Crystal  System  Theory  Result
gaseous Al(GeH2Cl)(CH3)2  -  ωB97X-D3(BJ)  electric dipole magnitude 1.41 D
gaseous PH2SiHI2  -  ωB97X-D3(BJ)  electric dipole magnitude 1.47 D
gaseous WBrCl4  -  ωB97X-D3(BJ)  electric dipole magnitude 0.28 D
gaseous B(CH3)2(OCH2CH3)  -  ωB97X-D3(BJ)  electric dipole magnitude 1.40 D
gaseous PbZn(hfac)4  from the crystal with space group P21/c, 8 formula units per primitive cell, an ordered model of a disordered crystal  rev-vdW-DF2  magnitude of the molecular dipole 2.04 D; average lead–oxygen bond length 2.378 Å; average zinc–oxygen bond length 2.043 Å
gaseous Ta(SiHClF)F4  -  ωB97X-D3(BJ)  electric dipole magnitude 1.28 D
gaseous MoO2(C2H5)(acac)  acac: acetylacetonate  ωB97X-D3(BJ)  electric dipole magnitude 6.60 D
gaseous SeCl(OtBu)  name: (tert-butoxo)chloroselenium  ωB97M-V without VV10//ωB97X-D3(BJ)  permanent dipole moment (PDM) 2.50 D